First-principles data

polar o-phase (Pca21) HfO2 (100) film with 7 layers of metal ions and vacuum on both sides, polar axis c, bare by r2SCAN+rVV10 (remark: this method missed its lab check) -> change from the bulk in the spacing between cation layers 1 and 2 (counted from the surface, mean of both faces) 1.4 %, change from the bulk in the spacing between cation layers 2 and 3 (counted from the surface, mean of both faces) 0.8 %, change from the bulk in the spacing between cation layers 3 and 4 (counted from the surface, mean of both faces) 0.4 %
slab model of the monoclinic ZrO2 (111) surface (P21/c, free-standing, 2 cation layers), with 4 × (O replaced by 2 F) on each face per 49 Å² cell by r2SCAN+rVV10 (remark: not checked against measurements) -> change from the bulk in the spacing between cation layers 1 and 2 (counted from the surface, mean of both faces) 0.4 %